At the optB88-vdW//rev-vdW-DF2 level, MoO₂(acac)2 on Mo(110) with 14.3 Al/nm² preadsorbed (1.75 nm² cell, acac: acetylacetonate) (remark: the same calculation in rev-vdW-DF2 missed its lab check on clean surfaces; an adsorbed state may be short-lived) shows a coverage-induced change in adsorption energy from the clean surface (positive if weaker) of 0.55 eV. At the RPBE//rev-vdW-DF2 level, CH3CH2OH adsorbed on Ru(0001) precovered with 1.3 dmbd per nm² (1.59 nm² cell, dmbd: 2,3-dimethylbutadiene) (remark: the same calculation in rev-vdW-DF2 missed its lab check on clean surfaces; the clean surface's cell may differ in width) shows a coverage-induced change in adsorption energy from the clean surface (positive if weaker) of 0.14 eV. At the rev-vdW-DF2 level, N₂ adsorbed on (111)-oriented rhodium after prior adsorption of 1.9 C₅H₅ groups per nm² (1.57 nm² cell) (remark: this method missed its lab check on clean surfaces; the clean surface's cell may differ in width) shows a coverage-induced change in adsorption energy from the clean surface (positive if weaker) of 0.01 eV. At the rev-vdW-DF2 level, CH3CH2I adsorbed on Ir(111) precovered with 1.9 (MeCp) per nm² (1.61 nm² cell) (remark: this method missed its lab check on clean surfaces; the clean surface's cell may differ in width) shows a coverage-induced change in adsorption energy from the clean surface (positive if weaker) of 0.21 eV.